First-principles data

Calculations on trigonal PtSeS (space group P-3m1, no. 164) with PBE+D3(BJ) (remark: doubtful) yield a DOS within ~0.2 eV of EF of 0.169 states/eV per atom. With rSCAN, we obtain for tetragonal MnFe₃ intermetallic (space group P4/mmm, no. 123) ((110)-plane biaxial strain: +2%, cell clamped out of plane) a computed E_gap of 0.00 eV. With DFT (PBEsol), we obtain for cubic rubidium tungsten bromide Rb₂WBr₆ (space group Fm-3m, no. 225) an incompressibility of 15 GPa. With DFT (PBEsol), we obtain for orthorhombic FeCo₃ intermetallic (space group Cmmm, no. 65) (under biaxial strain of -1.2% in the (001) plane) a longest Co bond length in the first coordination shell of 2.500 Å and an out-of-plane strain normal to (001) of 0.921 %. Calculations on monoclinic Ru₂RhCo intermetallic (space group P2/m, no. 10) with MACE-MPA-0 (machine-learned potential) yield a volume of 13.4 Å3/atom. With PBE+D3(BJ), we obtain for InSbSe2Te (space group R3m) (-2% biaxial strain in the (0001) plane) a total energy per atom referenced to zero strain of 5.880 meV per atom and a mean in-plane normal stress in the tension-positive convention of -1.756 GPa. Calculations on trigonal Mo₃Ru₆Co intermetallic (space group P3m1, no. 156) (under biaxial strain of -0.75% in the (0001) plane) with DFT (PBEsol) yield an out-of-plane strain normal to (0001) of 0.513 %. With DFT (PBE), we obtain for rhombohedral lithium niobium sulfide LiNbS₃ (space group R3c, no. 161) a mass density of 3.319 g/cm^3, a ⟨dNN⟩ of 2.362 Å, an a-axis lattice constant of 6.319 Å, a unit-cell edge length c of 17.02 Å and a mean distance between the sulfur site and the 4 closest atoms of 2.539 Å. With rev-vdW-DF2, we obtain for monoclinic iron niobium telluride FeNbTe₄ (space group Pm, no. 6) a DOS within ~0.4 eV of EF of 0.673 states/eV per atom. Calculations on tetragonal In₂BAlN₄ (space group I-4, no. 82) (under biaxial strain of +2% in the (001) plane) with hybrid DFT (HSE06) yield a computed E_gap of 2.40 eV. Calculations on tetragonal NiCoPtAl₃ intermetallic (space group P4mm, no. 99) with PET-OMat-S (machine-learned potential) (remark: without LO-TO splitting) yield a top zone-centre optical mode of 344 cm⁻¹. With DFT (PBE), we obtain for tetragonal strontium titanium niobium oxide Sr₂TiNbO₆ (space group P4/mmm, no. 123) (under biaxial strain of +1.5% in the (001) plane) a DOS within ~0.2 eV of EF of 0.214 states/eV per atom, a total energy per atom referenced to zero strain of 6.020 meV per atom and a mean in-plane normal stress in the tension-positive convention of 5.160 GPa. With DFT (PBEsol), we obtain for MgGeO3 (space group C2/m) a shortest center-to-vertex distance in the Mg coordination polyhedron of 2.012 Å and a longest Mg bond length in the first coordination shell of 2.140 Å. With DFT (PBEsol), we obtain for SiGe (space group Cm) (-3% uniaxial strain along [100]) a total energy per atom referenced to zero strain of 10.62 meV per atom and a uniaxial tensile stress (negative in compression) of -4.871 GPa. Calculations on orthorhombic silver lithium tantalum sulfide AgLiTa₂S₆ (space group Cmmm, no. 65) (P = 3 GPa) with DFT (r2SCAN) yield a DOS within ~0.2 eV of EF of 0.155 states/eV per atom. Calculations on trigonal gallium aluminum phosphide GaAlP₂ (space group P3m1, no. 156) (+1% [0001] uniaxial strain) with GLLB-SC yield an electron effective mass m* of 0.30 m₀.